{"compound": "amorphous InGaZnO4 (cooled at 3 K/ps)", "system": "random atom, defect-free", "method": "LAK ΔSCF on r2SCAN geometries", "remark": "not checked against measurements; a learned potential made the glass", "In 3d BE shift vs. the defect-free film's In mean (average of 14 sites) [eV]": -0.09, "In 3d core-level binding energy shift relative to the In average in the defect-free film (minimum over 14 sites) [eV]": -0.64, "In 3d core-level shift (CLS) from the mean In 3d BE of the defect-free film, maximum across 14 sites [eV]": 0.37, "In 3d XPS BE shift variability between sites (1 SD, n = 14) [eV]": 0.28, "avg. ΔBE(In 3d) (7 sites bonded to 5 O, vs. mean In BE of the defect-free film) [eV]": 0.02, "avg. ΔBE(In 3d) (7 sites bonded to 6 O, vs. mean In BE of the defect-free film) [eV]": -0.20}